[r2SCAN+rVV10] Si(111) with one H on each top Si atom, etch step (*Si)GeH(OH)2 + HF(g) → *SiH + GeHF(OH)2(g) (HF breaking the last Ge-Si back bond), 1.15 nm² cell: new silicon–hydrogen bond length in the product = 1.50 Å